DFT results

Compound; Space group; Method; Remark; Formation energy [eV/atom]
Co₇Cu; Fm-3m; WC; doubtful: it includes the strain energy of another functional's geometry; 0.08
Hg₃Zn₂S₂Te₃; Imm2; BEEF-vdW; -; -0.24